Calculated properties

formula & case & method & net spin on the atom (in its Voronoi cell) [electrons] \\
\hline
Si & ruthenium at an interstitial site, charge +1, spin 1/2, about D2d symmetry, nucleus: Si with 4 Si at 2.35 Å, 5.95 Å from the atom with the most spin, mean of 4 alike & PBEsol on HSE06 geometries & 0.007 \\